Li6PaO6 (space group R-3m) was studied in DFT (r2SCAN), where its Drude plasma frequency equals 1.37 eV, its √⟨v_F²⟩ equals 2.14 ×10⁵ m/s, its product of electrical resistivity ρ and carrier mean free path λ equals 58.7 ×10⁻¹⁶ Ω m², its lowest plasma frequency ωp equals 1.26 eV, its maximum Drude plasma frequency equals 1.56 eV and its figure of merit ρλ along the optimal transport axis equals 46.4 ×10⁻¹⁶ Ω m².